Simulation summary

aluminium nitride, Ge_Al–Ge_Al, charge -1, spin 1/2, about Cs symmetry, nucleus: N with 3 Al at 1.81 to 1.93 Å and 1 Ge at 1.88 Å, 1.88 Å from the atom with the most spin by DD-PBE0 on HSE06 geometries (remark: this charge is never the stable one) → ¹⁴N isotropic hyperfine coupling constant 19.9 MHz, ¹⁴N anisotropic hyperfine constant b (A∥ = a + 2b) 5.46 MHz, e²Qq/h (¹⁴N) -2.21 MHz, N↑ − N↓ in the atom's Voronoi cell 0.117 electrons
beta-Si3N4 (P63/m), Hg on Si's site, charge -3, spin 1/2, about Cs symmetry, nucleus: N with 3 Si at 1.74 to 1.76 Å, 3.15 Å from the atom with the most spin by DD-PBE0 on HSE06 geometries (remark: this charge is never the stable one) → ¹⁴N isotropic hyperfine coupling constant 6.33 MHz, ¹⁴N anisotropic hyperfine constant b (A∥ = a + 2b) 2.07 MHz, e²Qq/h (¹⁴N) -2.51 MHz, N↑ − N↓ in the atom's Voronoi cell 0.052 electrons
gallium mononitride, Pt_Ga defect, charge +2, spin 1/2, about Cs symmetry, nucleus: N with 1 Pt at 1.96 Å and 3 Ga at 2.01 to 2.03 Å, 1.96 Å from the atom with the most spin by PBEsol on HSE06 geometries → ¹⁴N isotropic hyperfine coupling constant 1.63 MHz, ¹⁴N anisotropic hyperfine constant b (A∥ = a + 2b) 3.58 MHz, e²Qq/h (¹⁴N) 3.53 MHz, N↑ − N↓ in the atom's Voronoi cell 0.071 electrons
h-boron nitride, Mg_B–N_B, at the measured lattice, charge 0, spin 1/2, about C1 symmetry, nucleus: N with 1 N at 1.31 Å, 1 B at 1.44 Å and 1 Mg at 1.94 Å, 1.31 Å from the atom with the most spin by DFT-HSE06 → ¹⁴N isotropic hyperfine coupling constant 6.48 MHz, ¹⁴N anisotropic hyperfine constant b (A∥ = a + 2b) 11.3 MHz, N↑ − N↓ in the atom's Voronoi cell 0.207 electrons, Ns↑ − Ns↓ in the atom's PAW sphere 0.004 electrons, atomic p spin population ρp (PAW sphere) 0.123 electrons
Si2N2O (Cmc21), Sc on Si's site, charge 0, spin 1/2, about C1 symmetry, nucleus: N with 2 Si at 1.66 to 1.68 Å and 1 Sc at 1.99 Å, 3.04 Å from the atom with the most spin by DFT-HSE06 → ¹⁴N isotropic hyperfine coupling constant 4.52 MHz, ¹⁴N anisotropic hyperfine constant b (A∥ = a + 2b) 1.97 MHz, e²Qq/h (¹⁴N) 1.34 MHz, EFG asymmetry parameter η 0.46, N↑ − N↓ in the atom's Voronoi cell 0.037 electrons, Ns↑ − Ns↓ in the atom's PAW sphere 0.002 electrons
monoclinic zirconium(IV) oxide, C_O–N_O, charge +2, spin 1/2, on the O site with 3 Zr at a mean 2.09 Å and the O site with 3 Zr at a mean 2.09 Å, about C1 symmetry, nucleus: N with 1 C at 1.23 Å and 3 Zr at 2.28 to 2.66 Å, part of the defect, 1.23 Å from the atom with the most spin by r²SCAN on HSE06 geometries (remark: in a test radical the isotropic part was over 25% off the all-electron value) → ¹⁴N isotropic hyperfine coupling constant 4.50 MHz, ¹⁴N anisotropic hyperfine constant b (A∥ = a + 2b) 9.29 MHz
ferroelectric orthorhombic hafnium(IV) oxide, N_O–N_O, charge +3, spin 1/2, on the O site with 3 Hf at a mean 2.10 Å and the O site with 4 Hf at a mean 2.18 Å, about C1 symmetry, nucleus: N with 1 N at 1.17 Å and 2 Hf at 2.21 to 2.24 Å, part of the defect, 1.17 Å from the atom with the most spin by DD-PBE0 on HSE06 geometries (remark: the electron may be partly the host's own) → ¹⁴N isotropic hyperfine coupling constant -0.53 MHz, ¹⁴N anisotropic hyperfine constant b (A∥ = a + 2b) 18.8 MHz, e²Qq/h (¹⁴N) 4.61 MHz, N↑ − N↓ in the atom's Voronoi cell 0.314 electrons
hafnium zirconate (Pc), La_Hf–N_O, polar orthorhombic phase, Hf and Zr in alternate (001) planes, charge +1, spin 1/2, on the O site with 2 Hf and 2 Zr at a mean 2.19 Å, about C1 symmetry, nucleus: N with 1 O at 1.36 Å, 1 Hf at 2.15 Å, 1 Zr at 2.15 Å and 1 La at 2.64 Å, part of the defect and with the most spin by r²SCAN on HSE06 geometries (remark: this charge is never the stable one; in a test radical the isotropic part was over 25% off the all-electron value) → ¹⁴N isotropic hyperfine coupling constant 43.6 MHz, ¹⁴N anisotropic hyperfine constant b (A∥ = a + 2b) 35.4 MHz
zinc-blende GaP (F-43m), N on P's site next to a vacancy of Ga, charge -1, spin 1, about C3v symmetry, nucleus: N with 3 Ga at 1.91 Å, part of the defect, 4.12 Å from the atom with the most spin by PBEsol on HSE06 geometries → ¹⁴N isotropic hyperfine coupling constant -0.20 MHz, ¹⁴N anisotropic hyperfine constant b (A∥ = a + 2b) -0.04 MHz, e²Qq/h (¹⁴N) -3.07 MHz, N↑ − N↓ in the atom's Voronoi cell 0.006 electrons